Crystal, Symmetry, Case, Functional, a-axis lattice thermal conductivity of a single 100 nm grain [W/(m·K)], Lattice thermal conductivity along the b axis within a single 100 nm grain [W/(m·K)], κL ∥ c (within one 100 nm grain) [W/(m·K)]
BaMo2(P2O7)2, C2/c, at 300 K, r²SCAN+U, 1.5, 0.97, 1.4
Sr3AgSbO6, R-3c, at 300 K, DFT-r2SCAN, 1.6, 1.6, 2.4